DFT results

| Formula | System | Functional | Remark | Initial-state O 1s core-level binding energy shift relative to the O average in the defect-free film [eV] | Initial-state O 1s core-level shift (CLS) from the same atom's binding energy in the pristine structure [eV] |
|---|---|---|---|---|---|
| amorphous InGaZnO4 quenched at 3 K/ps | O atom (bonded to 1 In and 2 Ga; 2.63 Å from the defect) at interstitial H (charge -1; as H on metal; nearest metals Zn at 1.6 Å, Zn at 1.7 Å, Ga at 2.7 Å, In at 2.9 Å and In at 3.3 Å) | DFT (r2SCAN) | not checked against measurements; a learned potential made the glass; usually not the lowest form at this charge; without the cell's charged background, about 0.2 eV higher per unit of positive charge; with the core hole its sign may differ | -0.34 | -0.11 |